formula & space group & system & method & result \\
\hline
Ti5ZnAl4 & P4/mmm & - & DFT (PBEsol) & N(E) within ~0.4 eV of E$_{F}$ 0.905 states/eV per atom \\
Ni$_{6}$InSb & P$\bar{6}$m2 & $\mathrm{V_{Ni}}^{0}$ (site 2 of 2), 24-atom supercell & HSE06 hybrid DFT & N(E) within ~0.4 eV of E$_{F}$ 0.470 states/eV per atom \\
xifengite (Fe$_{5}$Si$_{3}$) & - & $\mathrm{In_{Fe}}$ (15-fold site), site fraction 1/20 & HSE06 hybrid DFT & N(E) within ~0.4 eV of E$_{F}$ 0.237 states/eV per atom; spin polarization near the Fermi level -27.27 %; largest on-site spin moment 2.748 μB \\
Sc$_{2}$TiGa$_{9}$ & P4/mmm & $\mathrm{V_{Ga}}^{0}$ (site 1 of 4), 24-atom supercell & DFT (PBEsol) & N(E) within ~0.4 eV of E$_{F}$ 0.367 states/eV per atom \\